First-principles data

* ZrVW (Imma): DFT (r2SCAN) imaginary part of the dielectric constant due to interband transitions at 3 eV 20, imaginary part of the dielectric constant due to interband transitions at 5 eV 12